Calculations on Sc₆CN₂ in C2/m with phonons alone in r²SCAN, at 300 K yield an electron mean free path λ at 300 K (r2SCAN, with any SOC correction) of 6.4 nm and a resistivity due to electron-phonon scattering at 300 K of 31.40 micro-ohm cm.

Calculations on Pb₅Te₆ in C2/m with the Boltzmann equation for a metal (on r²SCAN's electron-phonon coupling, with PBEsol's spin-orbit correction) yield an electron mean free path λ at 300 K (r2SCAN, with any SOC correction) of 1.3 nm, a r2SCAN electron-phonon resistivity at 300 K, SOC-corrected where applicable of 264.38 micro-ohm cm, a 300 K resistivity of 8-nm-wide square nanowires from r2SCAN, corrected for spin-orbit interaction where applicable of 289.3 micro-ohm cm, an electron mean free time in the Drude model at 300 K of 3.9 fs, a ratio of worst-direction to best-direction resistivity in r2SCAN, after any SOC correction of 1.30 and a ρph(300 K) along the best-conducting direction (r2SCAN, SOC-corrected where applicable) of 233.75 micro-ohm cm.

Calculations on TiAs in P63/mmc with phonons alone in r²SCAN, at 300 K yield an electron mean free path λ at 300 K (r2SCAN, with any SOC correction) of 6.7 nm and a resistivity due to electron-phonon scattering at 300 K of 36.64 micro-ohm cm.

With phonons alone in r²SCAN, at 300 K, we obtain for Er₂Cu₂In in P4/mbm an electron mean free path λ at 300 K (r2SCAN, with any SOC correction) of 3.6 nm and a resistivity due to electron-phonon scattering at 300 K of 41.67 micro-ohm cm.